clean Si(111)-2×2 with adatoms, reaction SiHCl3(g) → SiCl3* + H* (dissociative adsorption; SiCl3 goes to the Si rest atom and H to the Si adatom) at an adatom and the nearest rest atom (bare Si and bare Si), in-plane supercell area of 1.54 nm² by HSE06-D3(BJ)//r2SCAN+rVV10 (remark: its k-points omit Γ, so the gap may be too wide) => theoretical gap of the thin slab with its surface states (before the step) 1.11 eV, highest occupied level of the slab (before the step, relative to vacuum) -5.26 eV, lowest unoccupied level of the slab (before the step, relative to vacuum) -4.16 eV, theoretical gap of the thin slab with its surface states (at the transition state) 1.08 eV, theoretical gap of the thin slab with its surface states (with the products adsorbed) 1.02 eV